Calculated properties

the aqueous equilibrium [Pt(C3H2O4)(H2O)2] + C3H2O4²⁻ ⇌ [Pt(C3H2O4)2]²⁻ + 2 H2O, ligand, in any protonation state: malonate by ωB97M-V/SMD//B3LYP-D4 with 12 explicit outer waters plus a DLPNO-CCSD(T) correction found without them (remark: the same calculation in ωB97M-V/SMD missed its lab check; the method's mean absolute error on like measurements is 2.3 log units) → log10 of the stability constant at 25 °C 7.2
complexation reaction [HfCl3(H2O)4]⁺ + Cl⁻ → [HfCl4(H2O)2] + 2 H2O in water by DLPNO-CCSD(T)/CBS//B3LYP-D4 plus ωB97M-V/SMD solvation with no outer waters (remark: the same calculation in ωB97M-V/SMD missed its lab check; the method's mean absolute error on like measurements is 9.5 log units) → log10 of the stability constant at 25 °C 11.1
[Fe(H2O)6]3+ + C6H8N3O2- = [Fe(C6H9N3O2)(OH)(H2O)3]2+ + 2 H2O (aqueous), ligand, in any protonation state: L-histidinate by PBE0-D3(BJ)/SMD//B3LYP-D4 with no outer waters (remark: the same calculation in ωB97M-V/SMD missed its lab check; the method's mean absolute error on like measurements is 10.0 log units) → log10 of the stability constant at 25 °C 31.9
ligand-exchange equilibrium [Mo(H2O)6]³⁺ + SO4²⁻ ⇄ [Mo(SO4)(H2O)5]⁺ + H2O in aqueous medium, ligand, in any protonation state: sulfate by LC-ωPBE-D3(BJ)/SMD//B3LYP-D4 with no outer waters (remark: the same calculation in ωB97M-V/SMD missed its lab check; the method's mean absolute error on like measurements is 10.4 log units) → log10 of the stability constant at 25 °C 17.2
ligand-exchange equilibrium [Ce(H2O)8]³⁺ + H2P2O7²⁻ ⇄ [Ce(H2P2O7)(H2O)7]⁺ + H2O in aqueous medium, ligand, in any protonation state: pyrophosphate by ωB97M-V/SMD//B3LYP-D4 with no outer waters (remark: this method missed its lab check; the method's mean absolute error on like measurements is 9.3 log units) → log10 of the stability constant at 25 °C 14.3, ΔrG° at 25 °C -81.6 kJ/mol
complexation reaction [CeF2(H2O)6]⁺ + F⁻ → [CeF3(H2O)4] + 2 H2O in water by r²SCAN-D4/SMD//B3LYP-D4 with 12 explicit outer waters (remark: the same calculation in ωB97M-V/SMD missed its lab check; the method's mean absolute error on like measurements is 2.9 log units; Ce's f orbital was held fixed, which can move it by several kJ/mol) → log10 of the stability constant at 25 °C -1.0
conversion of aqueous [Co(H2O)6]²⁺ to [Co(C9H6NO)(H2O)4]⁺ with uptake of one C9H6NO⁻ and loss of 2 H2O, ligand, in any protonation state: 8-hydroxyquinolinate by r²SCAN-D4/SMD//B3LYP-D4 with 12 explicit outer waters (remark: the same calculation in ωB97M-V/SMD missed its lab check; the method's mean absolute error on like measurements is 2.9 log units) → log10 of the stability constant at 25 °C 13.0
conversion of aqueous [La(C2H3O2)(H2O)8]²⁺ to [La(C2H3O2)2(H2O)5]⁺ with uptake of one C2H3O2⁻ and loss of 3 H2O, ligand, in any protonation state: acetate by ωB97M-V/SMD//B3LYP-D4 with 12 explicit outer waters (remark: this method missed its lab check; the method's mean absolute error on like measurements is 2.5 log units) → log10 of the stability constant at 25 °C 3.3, ΔrG° at 25 °C -18.6 kJ/mol